triclinic CaGe<sub>2</sub>O<sub>5</sub>, -1% biaxial strain in the (100) plane by PBEsol (remark: without LO-TO splitting) -> highest Γ-point phonon frequency 858 cm⁻¹
Sr<sub>3</sub>W<sub>2</sub>O<sub>9</sub> in R-3m by PET-MAD-S 1.6+D3(BJ) (machine-learned potential) (remark: without LO-TO splitting) -> highest Γ-point phonon frequency 884 cm⁻¹
pyrite-type SiN<sub>2</sub>, +2% uniaxial strain along [111], other dimensions held by r2SCAN+D3(BJ) (remark: without LO-TO splitting) -> highest Γ-point phonon frequency 1015 cm⁻¹
NbRh3 in Pm-3m, -2% biaxial strain in the (111) plane by HISS (remark: without LO-TO splitting) -> highest Γ-point phonon frequency 282 cm⁻¹
B<sub>5</sub>N<sub>4</sub>P in Imm2 by PET-OMat-S (machine-learned potential) (remark: without LO-TO splitting) -> highest Γ-point phonon frequency 1091 cm⁻¹
HgZn<sub>3</sub>S<sub>3</sub>Te in R3m, +1.6% uniaxial strain along [1-100] by PET-MAD-S 1.6+D3(BJ) (machine-learned potential) (remark: without LO-TO splitting) -> highest Γ-point phonon frequency 327 cm⁻¹
K<sub>2</sub>CrOCl<sub>5</sub> in Cm by PBEsol (remark: without LO-TO splitting) -> highest Γ-point phonon frequency 993 cm⁻¹
AlGaO<sub>2</sub>Cl<sub>2</sub> in Pmm2, on the lattice of AlInO2Cl2 by r2SCAN+D3(BJ) (remark: without LO-TO splitting) -> highest Γ-point phonon frequency 662 cm⁻¹